Computed values

Ta4NbIr5 (P4/mmm) | r2SCAN | closest Ta–Ir contact distance 2.78 Å | closest Nb–Ir contact distance 2.82 Å
BaSrPd2 (Amm2) | r2SCAN | nearest-neighbour spacing d(Pd–Pd) 2.81 Å | closest Sr–Pd contact distance 3.20 Å | closest Ba–Pd contact distance 3.27 Å
Na<sub>4</sub>Pu<sub>3</sub>S<sub>8</sub>Y (#166) | r2SCAN | closest Y–S contact distance 2.76 Å | closest Pu–S contact distance 2.80 Å | closest Na–S contact distance 2.93 Å
C<sub>10</sub>H<sub>8</sub>ClN<sub>3</sub>O<sub>2</sub>Zn (#2) | r²SCAN+rVV10 | closest C–H contact distance 1.08 Å | closest C–O contact distance 1.23 Å | closest C–N contact distance 1.34 Å | nearest-neighbour spacing d(N–N) 1.34 Å | closest Zn–O contact distance 1.95 Å | closest Zn–Cl contact distance 2.24 Å
Pd<sub>3</sub>PtZn<sub>4</sub> (#47) | r2SCAN | closest Pd–Zn contact distance 2.61 Å | closest Pt–Zn contact distance 2.63 Å
CaIrSb<sub>2</sub> (#129) | r2SCAN | closest Ir–Sb contact distance 2.64 Å | nearest-neighbour spacing d(Sb–Sb) 3.05 Å | closest Ca–Sb contact distance 3.23 Å
Cu<sub>3</sub>Ir (#166) | r2SCAN | nearest-neighbour spacing d(Cu–Cu) 2.51 Å | nearest-neighbour spacing d(Ir–Ir) 2.62 Å
hexagonal H<sub>3</sub>O<sub>3</sub>Tb (#176) | r2SCAN | closest O–H contact distance 0.96 Å | closest Tb–O contact distance 2.42 Å
BiAcTl₂S₄ (P2/m, No. 10) | r²SCAN+rVV10 | closest Bi–S contact distance 2.85 Å | closest Ac–S contact distance 2.96 Å | closest Tl–S contact distance 3.19 Å
Al<sub>5</sub>PtY (#123) | r2SCAN | closest Pt–Al contact distance 2.56 Å | nearest-neighbour spacing d(Al–Al) 2.76 Å | closest Y–Al contact distance 2.98 Å
AlInS<sub>5</sub>Sr<sub>2</sub> (#36) | r2SCAN | closest Al–S contact distance 2.21 Å | closest In–S contact distance 2.50 Å | closest Sr–S contact distance 2.97 Å
K<sub>3</sub>LiO<sub>9</sub>Pu<sub>2</sub> (#164) | r²SCAN+U | closest Pu–O contact distance 1.92 Å | closest Li–O contact distance 2.24 Å | closest K–O contact distance 2.88 Å